Calculated properties

## Si-terminated bare CoSi2(111) surface (outermost trilayer Si-Co-Si), N atom (bonded to 2 C and Si, and to Si of the surface; one of 2 alike) of intact adsorbed SiH2(NEt2)2, at a coverage of 0.91/nm²
r2SCAN ΔSCF on r2SCAN+rVV10 geometries results
remark: its lab check passed, but had no case like this; partly dissociated, with a bond stretched by over 18%; at best metastable, as a reacted form is lower
N 1s core-electron binding energy (CEBE) from EF on a scale anchored to one measured line: 398.43 eV

## nickel monoaluminide (NiAl) (space group Pm-3m, cubic), Rh on the Al site
RPBE on r2SCAN geometries results
remark: not checked against measurements
solution energy of Rh relative to bulk Rh and bulk Al: 1.12 eV

## layer of (100)-oriented o-Hf0.5Zr0.5O2 with an amorphous SiO2 underlayer, O atom (bonded to 2 Si at 1.61 to 1.62 Å with an angle of 144°; 5.9 Å into the amorphous SiO2 from the interface) in a stack
r2SCAN ΔSCF on HSE06 geometries results
remark: atoms' shifts narrowly missed their lab check; one small model of the interface; the alloy is an ordered stand-in; includes this model's interface dipole
O 1s CLS (ref. mean BE inside o-Hf0.5Zr0.5O2): 2.10 eV

## the gas-phase dissociation RuCl2(OH) → RuCl(OH) + Cl
PBE0-D3(BJ)//ωB97X-D3(BJ) results
remark: not checked against measurements; a ground state's spin is unsure
dissociation energy at 0 K: 2.70 eV

## gas-phase reaction Ta(NtBu)(NEt2)3 → Ta(NtBu)(NHEt)(NEt2)2 + C2H4
PBE0-D3(BJ) results
remark: not checked against measurements
enthalpy of reaction at 298 K: 90.1 kJ mol⁻¹
molar reaction entropy Δ_rS_m at 298 K and 1 bar: 183 J/(mol K)

## bare (110) face of tungsten, tricarbonyl(cycloheptatriene)molybdenum adsorbed on a full inhibitor layer of (dimethylamino)trimethylsilane (bound by SiMe3(NMe2) → SiC5H14N* + ½ H2; 2.0 per nm²), less one molecule per cell,, lateral cell area 1.48 nm², under 10 Pa of gas
transition-state theory on r2SCAN+rVV10 results
remark: not checked against measurements; the adsorbed molecule has taken so much charge that it has all but reacted; with estimated vibrations
log10 θ_mol,eq (fractional, non-reactive) at 250 °C: 0.0

## gas-phase reaction Zn(C2H5)Cl → ZnHCl + C2H4
PBE0-D3(BJ) results
TS imaginary mode frequency (absolute value): 836 cm^-1
length of the breaking C-H bond in the transition state: 1.678 angstrom
length of the breaking Zn-C bond in the transition state: 2.064 angstrom
Zn–H distance in the transition state, forming bond: 1.663 angstrom

## cyclo-CH(O)CHCHCHCH adsorption structure on Rh(211)
rev-vdW-DF2 results
q_Bader(ads): -0.48 e
ΔΦ upon adsorption (1 adsorbate per 1.07 nm²): -0.55 eV
largest harmonic frequency of the adsorbed species: 3099 cm^-1

## amorphous InGaZnO4, Zn atom (bonded to 5 O; 3.70 Å from the defect) at an O vacancy holding one H (charge +1; as H on metal; the missing O was bonded to 3 In and 1 Ga; nearest metals In at 2.1 Å, In at 2.2 Å, Ga at 2.3 Å, In at 2.3 Å and Ga at 3.3 Å)
r²SCAN results
remark: not checked against measurements; a learned potential made the glass; without the cell's charged background, about 0.2 eV higher per unit of positive charge; with the core hole its sign may differ
initial-state zinc 1s core-electron binding energy minus its mean value in the film without defects: 0.19 eV
Zn 1s BE shift (initial state only, same atom, defective minus pristine): -0.07 eV

## B1-MgO/B1-BeO (110) superlattice, 5 and 1 cation planes in turn, stress-free, space group Pm, pseudocubic axes a ≤ b, single domain at 0 K and fixed strain
DFT-LDA results
remark: not checked against measurements; r2SCAN+rVV10 misses the rise in permittivity seen in real (Be,Mg)O films
finite-field dielectric constant along the stacking direction between ±1 MV/cm: 8.67
dielectric polarisation induced along the layer normal by a 1 MV cm⁻¹ field: 0.68 μC cm⁻²
energy stored per unit volume at 1 MV/cm along the layer normal: 0.34 J/cm³

## SiHMe3 adsorbed on bare Ti(0001), molecularly adsorbed at 0.84 per nm²
r2SCAN+rVV10 results
remark: the slab's magnetism is unchecked; the slab's magnetism is probably much exaggerated; at best metastable, as a reacted form is lower in r2SCAN+rVV10
shortest H-Ti bond length between adsorbate and surface: 2.08 angstrom
largest change in Si–H bond distance upon adsorption: 0.133 angstrom

## gaseous Rh(C5Me5)(cod), name: (1,5-cyclooctadiene)(pentamethylcyclopentadienyl)rhodium
ωB97M-V without VV10//ωB97X-D3(BJ) results
dipole moment μ: 1.20 D

## Si-doped polar orthorhombic HfO2 (Pca2₁) with Si on 6.25% of cation sites, Hf30Si2O64 SQS supercell, one configuration, matched to the polar phase's (001) plane at 0% biaxial strain, own lowest-energy orientation
r²SCAN results
remark: not checked against measurements
computed band gap (counting any defect levels): 4.95 eV

## SiI3N(CH3)2* → N(CH3)2* + SiI3* on the Si-terminated C49-TiSi2(021) surface (a < c < b)
harmonic transition-state theory on optB88-vdW//rev-vdW-DF2 results
remark: the same calculation in rev-vdW-DF2 missed its lab check on barriers; the surface itself rearranges; an adsorbate has partly split; only an estimate, as no saddle converged
base-10 logarithm of the per-site reverse rate constant in s⁻¹ at 300 °C and unit coverages: -7.5

## [Ga(C6H4O2)(OH)(H2O)3] in aqueous solution, octahedral, singlet, ligand bound by 2 phenolic O; ligand, in any protonation state: catecholate
ωB97M-V/SMD//B3LYP-D4 with no outer waters results
q_IAO(Ga): 1.29 e
intrinsic atomic orbital charge on the catecholate ligand: -1.29 e
mean IAO charge of the aqua ligands: 0.19 e
hydroxide ligand IAO charge: -0.57 e
highest IAO charge on any H atom: 0.437 e

## an adlayer of atomic H on Pt(111), 1.29 nm² cell
harmonic free energies on optB88-vdW//rev-vdW-DF2 results
remark: rough, and ignores reactions
equilibrium coverage at 200 °C and 10 Pa H2: 0.0 per nm²
equilibrium coverage at 300 °C and 10 Pa H2: 0.0 per nm²
equilibrium coverage at 400 °C and 10 Pa H2: 0.0 per nm²